Calculations on SrTa2S5O [Cm, #8] (uniaxial [001] strain of +1%) with r2SCAN meta-GGA yield a longest distance from S to its first shell of neighbours of 2.505 Å and a mean transverse strain of -0.206 %.
With HSE06+D3, we obtain for S [C2221, #20] (-1.5% biaxial strain parallel to (001)) a longest distance from S to its first shell of neighbours of 2.003 Å and a strain normal to the (001) plane of 0.476 %.
Calculations on ordered Cd0.25Hg0.75S0.25Te0.75 [Amm2, #38] (+0.8% biaxial strain parallel to (001)) with r2SCAN meta-GGA yield a longest distance from S to its first shell of neighbours of 2.645 Å and a strain normal to the (001) plane of -1.166 %.
With r2SCAN meta-GGA, we obtain for Cs2P2SO5 [Imm2, #44] a longest distance from S to its first shell of neighbours of 2.138 Å.
Calculations on Bi2O2S [Pnnm, #58] (under 8 GPa) with r2SCAN meta-GGA yield a longest distance from S to its first shell of neighbours of 3.761 Å and a change in volume of -8.817 %.
With r2SCAN meta-GGA, we obtain for Sn2S3Se [Ima2] a longest distance from S to its first shell of neighbours of 2.596 Å.
With r2SCAN meta-GGA, we obtain for Cu2SiS2Te [Imm2, #44] (under 16 GPa) a longest distance from S to its first shell of neighbours of 2.183 Å and a change in volume of -13.82 %.
Calculations on Zn6SeSTe4 [I222, #23] (-2.4% biaxial strain parallel to (010)) with HSE06 hybrid DFT yield a longest distance from S to its first shell of neighbours of 2.435 Å and a strain normal to the (010) plane of 1.974 %.
Calculations on ordered Cs0.5K0.5HS [Pm, #6] (-2% biaxial strain parallel to (100)) with r2SCAN meta-GGA yield a longest distance from S to its first shell of neighbours of 1.345 Å.
With r2SCAN meta-GGA, we obtain for CaS3 [Aea2] (-2.25% biaxial strain in the (001) plane) a longest distance from S to its first shell of neighbours of 2.072 Å and a strain normal to the (001) plane of 2.591 %.
Calculations on Cu2SnS3 [Cc] (+0.5% uniaxial strain along [001]) with DFT (PBEsol) yield a longest distance from S to its first shell of neighbours of 2.520 Å and a mean transverse strain of -0.163 %.
Calculations on Hf2GeS4Se2 [Cm, #8] (uniaxial [010] strain of -0.5%) with r2SCAN+D3(BJ) (remark: doubtful: two programs disagree under rVV10) yield a longest distance from S to its first shell of neighbours of 2.557 Å.
Calculations on BaLaAgS3 [Cmcm, #63] (uniaxial [001] strain of +3%) with HSE06 hybrid DFT yield a longest distance from S to its first shell of neighbours of 3.138 Å and a mean transverse strain of -0.630 %.
With DFT (PBEsol), we obtain for Ag2AlAsS4 [P1, #1] (+2.4% biaxial strain parallel to (001)) a longest distance from S to its first shell of neighbours of 2.686 Å and a strain normal to the (001) plane of -2.672 %.
With HSE06+D3, we obtain for SO2 [P1, #1] (under 2 GPa) a longest distance from S to its first shell of neighbours of 1.429 Å.
With r2SCAN meta-GGA, we obtain for alpha-SnS [Pnma, #62] (uniaxial [001] strain of +2%) a longest distance from S to its first shell of neighbours of 2.641 Å and a mean transverse strain of -0.594 %.
Calculations on ordered PbS0.5Se0.5 [C2/m, #12] (-2% biaxial strain parallel to (001)) with r2SCAN meta-GGA yield a longest distance from S to its first shell of neighbours of 3.023 Å and a strain normal to the (001) plane of 1.530 %.
Calculations on C3S2 [Cmce, #64] (under 0.5 GPa) with HSE06+D3 yield a longest distance from S to its first shell of neighbours of 1.542 Å and a change in volume of -7.646 %.
With r2SCAN+D3(BJ), we obtain for ordered Hf0.5Zr0.5S2 [P2/m, #10] (-2.4% biaxial strain parallel to (001)) a longest distance from S to its first shell of neighbours of 2.567 Å and a strain normal to the (001) plane of 0.651 %.
Calculations on Pb6S5 [C2/m, #12] (-1% biaxial strain parallel to (001)) with r2SCAN meta-GGA yield a longest distance from S to its first shell of neighbours of 2.994 Å and a strain normal to the (001) plane of 1.282 %.
Calculations on ordered InSe0.25S0.75 [Cm, #8] (+1% biaxial strain parallel to (100)) with r2SCAN+D3(BJ) yield a longest distance from S to its first shell of neighbours of 2.542 Å and a strain normal to the (100) plane of -0.760 %.
Calculations on BaS2 [Immm, #71] (+1.2% biaxial strain parallel to (010)) with HSE06 hybrid DFT yield a longest distance from S to its first shell of neighbours of 2.090 Å and a strain normal to the (010) plane of -0.874 %.
With HSE06 hybrid DFT, we obtain for ordered Cd0.8Hg0.2S0.8Te0.2 [Imm2, #44] a longest distance from S to its first shell of neighbours of 2.578 Å.
With r2SCAN meta-GGA, we obtain for PbCd2S3 [Imm2, #44] (uniaxial [001] strain of +1.5%) a longest distance from S to its first shell of neighbours of 2.805 Å and a mean transverse strain of -0.653 %.
With r2SCAN meta-GGA, we obtain for InPS3Se [P1, #1] (uniaxial [001] strain of +3%) a longest distance from S to its first shell of neighbours of 2.054 Å and a mean transverse strain of -0.767 %.
With r2SCAN+D3(BJ), we obtain for InGaS2Se [Cmc21, #36] (uniaxial [010] strain of -1.5%) a longest distance from S to its first shell of neighbours of 2.711 Å and a mean transverse strain of 0.187 %.
Calculations on In2TeS4 [C2/m, #12] (-1.5% biaxial strain parallel to (001)) with HSE06+D3 yield a longest distance from S to its first shell of neighbours of 2.559 Å.
Calculations on emplectite (CuBiS2) (under 4.5 GPa) with r2SCAN meta-GGA yield a longest distance from S to its first shell of neighbours of 2.550 Å and a change in volume of -6.484 %.
Calculations on Ga2SSe2 [Imm2, #44] (+2% biaxial strain parallel to (001)) with r2SCAN meta-GGA yield a longest distance from S to its first shell of neighbours of 2.220 Å and a strain normal to the (001) plane of -1.751 %.
With r2SCAN meta-GGA, we obtain for PtSiS [Pca21, #29] (under 5 GPa) a longest distance from S to its first shell of neighbours of 2.471 Å and a change in volume of -2.930 %.
Calculations on ordered Zn0.5Cd0.5S0.5Se0.5 [Cm, #8] (+0.5% biaxial strain parallel to (001)) with r2SCAN meta-GGA yield a longest distance from S to its first shell of neighbours of 2.548 Å and a strain normal to the (001) plane of -0.537 %.
Calculations on Nb2TiSnS8 [P-1] with r2SCAN+D3(BJ) yield a longest distance from S to its first shell of neighbours of 2.565 Å.